Simulation summary

We ran HSE06 on In2Ga3P3S3 in Pmm2 and found that its theoretical minimum direct band gap is 2.158 eV and its reciprocal of the direction-averaged inverse hole effective mass is 0.878 m0.
When In6P3As2Sb in P-4m2, no. 115 is calculated with HISS, the theoretical energy band gap is 0.88 eV.
When MgZn6Se5Te2 in R3m, no. 160 is calculated with vdW-DF-cx, the atomic volume is 25.7 Å^3/atom.
When Cs2SrCaI2Br4 in I4/mmm, no. 139 (fixed Cs2SrMnI2Br4 cell) is calculated with r2SCAN, the lowest zone-centre optic mode frequency (negative when imaginary) is -40.63 cm⁻¹.